{"compound": "LiLaAg2P2", "space_group": "P-3m1", "method": "HSE06 hybrid DFT", "volume [Å³ per atom]": 18.8}
{"compound": "CaC2O5", "space_group": "Fdd2, no. 43", "method": "GGA-PBE", "magnetic moment [μB per atom]": 0.00}